At the r²SCAN level, the (010) facet of Ir$_2$Zn$_2$B (Cmcm, orthorhombic) (2 Zn termination above Zn) shows a specific surface energy of 1.4 J m⁻².

According to r²SCAN, the (10$\bar{1}$0) facet of CrAs (P6$_3$/mmc, hexagonal) (As termination above 2 Cr) has a specific surface energy of 1.4 J m⁻².

At the r2SCAN+U level, the (110) facet of NiSeO$_4$ (Cmcm, orthorhombic) (O termination above Se and 2 O) shows a specific surface energy of 0.9 J m⁻².

At the r²SCAN level, the (101) facet of Ba(NO$_3$)Cl (Pnma, orthorhombic) (3 O termination above Ba) shows a specific surface energy of 0.4 J m⁻².

At the r²SCAN level, the (010) surface of Ca2Mg5Si8O22F2 (C2/m) (ending in half a plane of O over Ca) shows a specific surface energy of 1.2 J m⁻².

According to r2SCAN+U, the (001) surface of SrV3O8 (C2/m) (ending in half a plane of Sr over O) has a specific surface energy of 0.7 J m⁻².

At the r2SCAN+rVV10 level, the (11$\bar{2}$0) facet of La$_3$HfBi$_5$ (P6$_3$/mcm, hexagonal) (La termination above Bi, 2 La, 2 Bi and Hf$_2$Bi$_4$) shows a specific surface energy of 0.9 J m⁻².

According to r²SCAN, the (11$\bar{1}$) facet of MnOF$_2$ (P2$_1$/c, monoclinic) (F termination above F and MnF) has a specific surface energy of 0.3 J m⁻².

At the r²SCAN level, the (103) facet of DyOs$_2$Si$_2$ (I4/mmm, tetragonal) (Os termination above Si) shows a specific surface energy of 2.0 J m⁻².

At the r2SCAN+rVV10 level, the (111) surface of TlI (Cmcm) (ending in Tl over I) shows a specific surface energy of 0.2 J m⁻².

According to r²SCAN, the (01$\bar{1}$) facet of gamma-CuMoO$_4$ (3 O termination above 3 Mo) has a specific surface energy of 0.2 J m⁻².

At the r2SCAN+U level, the (011) facet of CoCrO$_4$ (Cmcm, orthorhombic) (4 O termination above Cr) shows a specific surface energy of 0.5 J m⁻².